Computed values

At the detailed balance with unit sticking on rev-vdW-DF2 level, Al(CH3CH(CH2)CH3)2(EtCp) adsorbed on Al-terminated Ni2Al3(10-11) (remark: this method missed its lab check on binding energies; an adsorbate's ring lies on the surface, and has nearly left its metal) shows a log10 of the desorption rate constant in s⁻¹ (200 °C) of -3.1, a log10 of the desorption rate constant in s⁻¹ (300 °C) of 0.9 and a log10 of the desorption rate constant in s⁻¹ (400 °C) of 3.7.
At the detailed balance with unit sticking on rev-vdW-DF2 level, Al(N(CH3)2)2I adsorbed on Al/Cu-terminated η2-CuAl(001) (axes b < c < a) (remark: this method missed its lab check on binding energies) shows a log10 of the desorption rate constant in s⁻¹ (200 °C) of -13.4, a log10 of the desorption rate constant in s⁻¹ (300 °C) of -7.6 and a log10 of the desorption rate constant in s⁻¹ (400 °C) of -3.5.
At the detailed balance with unit sticking on optB88-vdW//rev-vdW-DF2 level, Zn(C₂H₅)₂ on Pt(111) (remark: the same calculation in rev-vdW-DF2 missed its lab check on binding energies; some starts fell apart, so it may be short-lived) shows a log10 of the desorption rate constant in s⁻¹ (200 °C) of -0.7, a log10 of the desorption rate constant in s⁻¹ (300 °C) of 2.2 and a log10 of the desorption rate constant in s⁻¹ (400 °C) of 4.2.
According to detailed balance with unit sticking on optB88-vdW//rev-vdW-DF2, HI adsorbed on Al-terminated D023-ZrAl3(110) (remark: the same calculation in rev-vdW-DF2 missed its lab check on binding energies; some starts fell apart, so it may be short-lived) has a log10 of the desorption rate constant in s⁻¹ (200 °C) of 10.5, a log10 of the desorption rate constant in s⁻¹ (300 °C) of 11.2 and a log10 of the desorption rate constant in s⁻¹ (400 °C) of 11.6.
At the detailed balance with unit sticking on r²SCAN+rVV10//rev-vdW-DF2 level, CH3CHCHC(CH3)O adsorbed on Al/Cu-terminated θ-CuAl2(101) (remark: the same calculation in rev-vdW-DF2 missed its lab check on binding energies) shows a log10 of the desorption rate constant in s⁻¹ (200 °C) of -3.9, a log10 of the desorption rate constant in s⁻¹ (300 °C) of 0.0 and a log10 of the desorption rate constant in s⁻¹ (400 °C) of 2.7.
At the detailed balance with unit sticking on rev-vdW-DF2 level, HCN adsorbed on Al/Ru-terminated RuAl(110) (remark: this method missed its lab check on binding energies) shows a log10 of the desorption rate constant in s⁻¹ (200 °C) of -6.7, a log10 of the desorption rate constant in s⁻¹ (300 °C) of -2.6 and a log10 of the desorption rate constant in s⁻¹ (400 °C) of 0.3.
At the detailed balance with unit sticking on r²SCAN+rVV10//rev-vdW-DF2 level, AlH₂(CH₃) on Al-terminated NiAl(100) (remark: the same calculation in rev-vdW-DF2 missed its lab check on binding energies) shows a log10 of the desorption rate constant in s⁻¹ (200 °C) of -14.8, a log10 of the desorption rate constant in s⁻¹ (300 °C) of -9.3 and a log10 of the desorption rate constant in s⁻¹ (400 °C) of -5.4.
At the detailed balance with unit sticking on optB88-vdW//rev-vdW-DF2 level, CHCCHCHCCH on Rh(100) (remark: the same calculation in rev-vdW-DF2 missed its lab check on binding energies) shows a log10 of the desorption rate constant in s⁻¹ (200 °C) of -46.2, a log10 of the desorption rate constant in s⁻¹ (300 °C) of -34.5 and a log10 of the desorption rate constant in s⁻¹ (400 °C) of -26.3.
At the detailed balance with unit sticking on r²SCAN+rVV10//rev-vdW-DF2 level, CH₃NCH₂ on the Co/Si-terminated (110) surface of CoSi₂ (remark: the same calculation in rev-vdW-DF2 missed its lab check on binding energies) shows a log10 of the desorption rate constant in s⁻¹ (200 °C) of -3.9, a log10 of the desorption rate constant in s⁻¹ (300 °C) of -0.2 and a log10 of the desorption rate constant in s⁻¹ (400 °C) of 2.4.